amorphous InGaZnO4 (cooled at 270 K/ps), O atom (bonded to 3 In and 1 Zn; 3.20 Å from the defect) at an O vacancy (charge +2; the missing O was bonded to 3 In; nearest metals In at 2.3 Å, In at 2.5 Å, In at 2.7 Å, In at 3.2 Å and Ga at 3.5 Å) | HSE06 on r²SCAN geometries (remark: such values missed their lab check; a learned potential made the glass) | ¹⁷O quadrupole coupling C_Q (eQV_zz/h): -2.39 MHz